Computed values

Crystal; Symmetry; Case; Functional; Remark; Hafnium-177 hyperfine interaction tensor eigenvalue closest to zero [MHz]; Intermediate-magnitude principal value of the ¹⁷⁷Hf hyperfine tensor [MHz]; Principal component of A(¹⁷⁷Hf) with the largest absolute value [MHz]
HfO2; Pca21; Sc on Hf's site, charge 0, spin 1/2, about C1 symmetry, nucleus: Hf with 7 O at 2.03 to 2.25 Å, 2.25 Å from the atom with the most spin; HSE06; "a lower, rearranged state exists; the electron may be partly the host's own; the isotropic part lacks core polarization"; -13.5; -14.6; -16.2